Calculated properties

* rhombohedral ordered K$_{0.8}$Li$_{0.2}$F (R-3m): SevenNet-0 (machine-learned potential) lowest optical phonon at the zone centre (negative if imaginary) -205.9 cm⁻¹
* rock-salt LaSe (Fm-3m): DFT (PBEsol) lattice constant a 6.023 Å, density 6.625 g/cm³, mean distance to the nearest neighbour 3.011 Å; vs measured: a = 6.066 Å (NaCl type)
* In2GaP3 (P3m1), on the lattice of In2GaAs3: HSEsol calculated smallest direct gap 0.679 eV
* cubic Cd$_{3}$MnO$_{4}$ (Pm-3m), uniaxial [001] strain of -4.5%: DFT (r2SCAN) largest spin moment on one atom 4.516 μB
* orthorhombic Sc$_{5}$InN$_{6}$ (Cmmm), (100) in-plane biaxial strain of +2%: DFT (r2SCAN) calculated smallest direct gap 0.906 eV
* calcite-type FeCO$_{3}$, (11-20) in-plane biaxial strain of +2%: DFT (r2SCAN) calculated band gap 0.00 eV
* Y2SnSiO7 (Cm): DFT (PBEsol) formation energy -2.92 eV/atom
* orthorhombic Pb$_{2}$SnSeTe$_{2}$ (Imm2), (010) in-plane biaxial strain of -1.6%: CHGNet 0.3.0 (machine-learned potential) energy relative to the unstrained cell 2.117 meV/atom, mean in-plane stress, positive in tension -0.722 GPa
* tetragonal Th$_{2}$BiO$_{2}$I (P4mm): DFT (PBEsol) density 10.47 g/cm³, mean distance to the nearest neighbour 2.689 Å, lattice constant a 4.151 Å, lattice constant c 7.654 Å, mean distance from the Bi site to its 13 nearest neighbours 3.494 Å
* orthorhombic GaBN$_{2}$ (Pmm2): vdW-DF (remark: doubtful) hole mass (harmonic mean over directions) 0.745 m_e
* monoclinic Co$_{4}$Pb$_{2}$O$_{9}$F$_{2}$ (C2/m): PBE+U formation energy -1.30 eV/atom
* tetragonal Sr$_{2}$PbTiO$_{6}$ (P4mm): DFT (PBEsol) formation energy -2.44 eV/atom
* trigonal InGa$_{3}$Te$_{2}$Se$_{2}$ (P3m1), at 4 GPa: hybrid DFT (HSE06) calculated smallest direct gap 0.818 eV
* Sc2InN3 (P-3m1): DFT (PBE) calculated smallest direct gap 2.099 eV
* La2Ni2In (P4/mbm): DFT (PBEsol) volume 21.5 Å³/atom
* monoclinic Cs$_{2}$O$_{6}$IBr (Cm), (001) in-plane biaxial strain of -3%: GW (G₀W₀@PBE) calculated smallest direct gap 4.854 eV